[HSE06] monoclinic HfO2, pair made of substitutional Ba on the Hf site and substitutional W on the Hf site (BaHf–WHf), net charge -2, spin quantum number 1, approx. C1 local symmetry: N↑ − N↓ summed over all Ba atoms = 0.00 electrons, N↑ − N↓ summed over all Hf atoms = 0.08 electrons, N↑ − N↓ summed over all O atoms = 0.45 electrons, N↑ − N↓ summed over all W atoms = 1.47 electrons